First-principles data

Task: estimate the r²SCAN+rVV10 result for cadmium indium fluoride (CdIn$_2$F$_4$) (space group I4/mmm).
Answer: density ρ 5.43 g/cm^3, E$_{hull}$ (compound itself excluded from the hull) 174 meV atom⁻¹ and cohesive energy (E$_{coh}$) 3.45 eV atom⁻¹

Q: What does r2SCAN meta-GGA give for Er$_2$GeS (space group I4$_1$/amd)?
A: The density ρ is 8.10 g/cm^3, the E$_{hull}$ (compound itself excluded from the hull) is -26 meV atom⁻¹ and the density of states at the Fermi energy is 0.14 per eV per atom.

Q: What does r2SCAN meta-GGA give for cesium copper oxide (CsCuO) (space group I4/mmm)?
A: The density ρ is 4.81 g/cm^3, the E$_{hull}$ (compound itself excluded from the hull) is -52 meV atom⁻¹ and the cohesive energy (E$_{coh}$) is 3.53 eV atom⁻¹.

Q: What does r²SCAN+rVV10 give for gallium bismuth antimonide (Ga$_2$BiSb) (space group I$\bar{4}$2d)?
A: The density ρ is 6.52 g/cm^3, the E$_{hull}$ (compound itself excluded from the hull) is 6 meV atom⁻¹, the cohesive energy (E$_{coh}$) is 2.95 eV atom⁻¹ and the density of states at the Fermi energy is 0.00 per eV per atom.

Task: estimate the r2SCAN meta-GGA result for yttrium iridium oxide (Y$_2$Ir$_2$O$_7$) (space group Fd$\bar{3}$m).
Answer: density ρ 8.53 g/cm^3, E$_{hull}$ (compound itself excluded from the hull) -26 meV atom⁻¹, cohesive energy (E$_{coh}$) 6.16 eV atom⁻¹ and density of states at the Fermi energy 0.25 per eV per atom

Task: estimate the r2SCAN meta-GGA result for dysprosium nickel germanide (DyNiGe) (space group Pnma).
Answer: density ρ 9.31 g/cm^3, E$_{hull}$ (compound itself excluded from the hull) -38 meV atom⁻¹ and density of states at the Fermi energy 0.55 per eV per atom

Q: What does r²SCAN+rVV10 give for Ru5Rh7 (space group Cmmm)?
A: The density ρ is 12.56 g/cm^3, the E$_{hull}$ (compound itself excluded from the hull) is 31 meV atom⁻¹, the cohesive energy (E$_{coh}$) is 6.16 eV atom⁻¹ and the density of states at the Fermi energy is 0.89 per eV per atom.

Q: What does r²SCAN+rVV10 give for indium gallium sulfide (InGaS$_3$) (space group Cmc2$_1$)?
A: The density ρ is 4.18 g/cm^3, the E$_{hull}$ (compound itself excluded from the hull) is -9 meV atom⁻¹ and the cohesive energy (E$_{coh}$) is 3.78 eV atom⁻¹.

Q: What does r²SCAN+rVV10 give for intermetallic ZrPt$_6$Sn (space group P4/mmm)?
A: The density ρ is 17.77 g/cm^3, the E$_{hull}$ (compound itself excluded from the hull) is -3 meV atom⁻¹, the cohesive energy (E$_{coh}$) is 6.54 eV atom⁻¹ and the density of states at the Fermi energy is 0.23 per eV per atom.

Q: What does r2SCAN meta-GGA give for rubidium hafnium fluoride (RbHfF$_5$) (space group Cmce)?
A: The density ρ is 5.73 g/cm^3, the E$_{hull}$ (compound itself excluded from the hull) is -25 meV atom⁻¹ and the cohesive energy (E$_{coh}$) is 5.51 eV atom⁻¹.

Q: What does r²SCAN+rVV10 give for CuHg2AlTe4 (space group I-42m)?
A: The density ρ is 6.79 g/cm^3, the E$_{hull}$ (compound itself excluded from the hull) is 7 meV atom⁻¹ and the cohesive energy (E$_{coh}$) is 2.69 eV atom⁻¹.

Q: What does r²SCAN+rVV10 give for MgHgTe2 (space group P-4m2)?
A: The density ρ is 5.86 g/cm^3, the E$_{hull}$ (compound itself excluded from the hull) is 15 meV atom⁻¹ and the cohesive energy (E$_{coh}$) is 2.47 eV atom⁻¹.

Q: What does optB86b-vdW give for palladium gold telluride (PdAu$_2$Te$_6$) (space group P$\bar{3}$1m)?
A: The density ρ is 9.10 g/cm^3, the E$_{hull}$ (compound itself excluded from the hull) is -1 meV atom⁻¹ and the density of states at the Fermi energy is 0.54 per eV per atom.

Q: What does r2SCAN meta-GGA give for intermetallic Ca$_5$Pd$_2$ (space group C2/c)?
A: The density ρ is 3.26 g/cm^3, the E$_{hull}$ (compound itself excluded from the hull) is -4 meV atom⁻¹, the cohesive energy (E$_{coh}$) is 3.14 eV atom⁻¹ and the density of states at the Fermi energy is 0.57 per eV per atom.

Q: What does r2SCAN meta-GGA give for Hf2Ir6H (space group Fm-3m)?
A: The density ρ is 20.13 g/cm^3, the E$_{hull}$ (compound itself excluded from the hull) is 9 meV atom⁻¹, the cohesive energy (E$_{coh}$) is 7.17 eV atom⁻¹ and the density of states at the Fermi energy is 0.39 per eV per atom.

Q: What does r²SCAN+U give for strontium copper manganese oxide (Sr$_7$Cu$_8$MnO$_{16}$) (space group I$\bar{4}$m2)?
A: The density ρ is 5.76 g/cm^3 and the E$_{hull}$ (compound itself excluded from the hull) is 80 meV atom⁻¹.

Task: estimate the r2SCAN meta-GGA result for TbPt4Ag (space group F-43m).
Answer: density ρ 16.33 g/cm^3, E$_{hull}$ (compound itself excluded from the hull) -51 meV atom⁻¹ and density of states at the Fermi energy 0.78 per eV per atom

Task: estimate the r2SCAN meta-GGA result for barium yttrium bismuth oxide (Ba$_2$YBiO$_6$) (space group R$\bar{3}$).
Answer: density ρ 7.00 g/cm^3, E$_{hull}$ (compound itself excluded from the hull) -92 meV atom⁻¹ and cohesive energy (E$_{coh}$) 5.43 eV atom⁻¹

Q: What does r²SCAN+rVV10 give for Pr$_3$SeS$_2$ (space group P$\bar{3}$m1)?
A: The density ρ is 6.22 g/cm^3, the E$_{hull}$ (compound itself excluded from the hull) is 6 meV atom⁻¹ and the density of states at the Fermi energy is 0.48 per eV per atom.

Q: What does r²SCAN+rVV10 give for Bi$_3$GeSe$_6$ (space group Cmc2$_1$)?
A: The density ρ is 6.88 g/cm^3, the E$_{hull}$ (compound itself excluded from the hull) is 111 meV atom⁻¹, the cohesive energy (E$_{coh}$) is 3.08 eV atom⁻¹ and the density of states at the Fermi energy is 0.35 per eV per atom.

Q: What does r2SCAN meta-GGA give for barium copper phosphide (BaCu$_6$P$_2$) (space group P4/mmm)?
A: The density ρ is 6.69 g/cm^3, the E$_{hull}$ (compound itself excluded from the hull) is 2 meV atom⁻¹, the cohesive energy (E$_{coh}$) is 3.95 eV atom⁻¹ and the density of states at the Fermi energy is 0.29 per eV per atom.

Q: What does r²SCAN+rVV10 give for Pb$_2$BrClF$_2$ (space group P4mm)?
A: The density ρ is 7.47 g/cm^3, the E$_{hull}$ (compound itself excluded from the hull) is 3 meV atom⁻¹ and the cohesive energy (E$_{coh}$) is 3.78 eV atom⁻¹.

Task: estimate the DFT (PBEsol) result for intermetallic ZrPdAl (space group Amm2).
Answer: density ρ 7.38 g/cm^3, E$_{hull}$ (compound itself excluded from the hull) 66 meV atom⁻¹ and density of states at the Fermi energy 0.90 per eV per atom

Task: estimate the r2SCAN meta-GGA result for hafnium niobium aluminum carbide (HfNb$_3$Al$_2$C$_2$) (space group P3m1).
Answer: density ρ 7.42 g/cm^3, E$_{hull}$ (compound itself excluded from the hull) 45 meV atom⁻¹, cohesive energy (E$_{coh}$) 6.65 eV atom⁻¹ and density of states at the Fermi energy 0.37 per eV per atom

Q: What does r2SCAN meta-GGA give for potassium zirconium oxide (K$_4$Zr$_5$O$_{12}$) (space group P$\bar{3}$m1)?
A: The density ρ is 4.34 g/cm^3, the E$_{hull}$ (compound itself excluded from the hull) is -27 meV atom⁻¹ and the cohesive energy (E$_{coh}$) is 6.32 eV atom⁻¹.

Task: estimate the r²SCAN+rVV10 result for UMgBa₂O₆ (space group Fm3̄m).
Answer: density ρ 7.20 g/cm^3, E$_{hull}$ (compound itself excluded from the hull) -36 meV atom⁻¹ and cohesive energy (E$_{coh}$) 6.31 eV atom⁻¹

Task: estimate the DFT (PBEsol) result for yttrium copper germanide (Y$_2$CuGe$_3$) (space group Fmmm).
Answer: density ρ 6.59 g/cm^3, E$_{hull}$ (compound itself excluded from the hull) 27 meV atom⁻¹ and density of states at the Fermi energy 0.28 per eV per atom

Task: estimate the r2SCAN meta-GGA result for Ca$_{12}$Ti$_{11}$SnB$_{24}$O$_{72}$ (space group P$\bar{1}$).
Answer: density ρ 3.35 g/cm^3, E$_{hull}$ (compound itself excluded from the hull) 4 meV atom⁻¹ and cohesive energy (E$_{coh}$) 6.59 eV atom⁻¹

Q: What does r2SCAN meta-GGA give for intermetallic Pr$_2$Pt$_5$Cu$_5$ (space group Pmmm)?
A: The density ρ is 13.00 g/cm^3, the E$_{hull}$ (compound itself excluded from the hull) is -16 meV atom⁻¹ and the density of states at the Fermi energy is 0.41 per eV per atom.

Task: estimate the r2SCAN meta-GGA result for strontium samarium niobium oxide (Sr$_2$SmNbO$_6$) (space group P2$_1$/c).
Answer: density ρ 5.88 g/cm^3 and E$_{hull}$ (compound itself excluded from the hull) -10 meV atom⁻¹

Q: What does r2SCAN meta-GGA give for Sc$_4$Te$_2$Se$_3$ (space group C2/m)?
A: The density ρ is 5.13 g/cm^3, the E$_{hull}$ (compound itself excluded from the hull) is 35 meV atom⁻¹, the cohesive energy (E$_{coh}$) is 4.85 eV atom⁻¹ and the density of states at the Fermi energy is 0.46 per eV per atom.

Q: What does r2SCAN meta-GGA give for bismuth indium oxide (Bi$_2$InO$_5$) (space group Pnma)?
A: The density ρ is 8.56 g/cm^3, the E$_{hull}$ (compound itself excluded from the hull) is 97 meV atom⁻¹, the cohesive energy (E$_{coh}$) is 3.95 eV atom⁻¹ and the density of states at the Fermi energy is 0.18 per eV per atom.